DFT results

r²SCAN+U+rVV10 run on chromium vanadium fluoride CrVF₈ (P2₁, No. 4) finished: cell volume per atom = 13 Å3/atom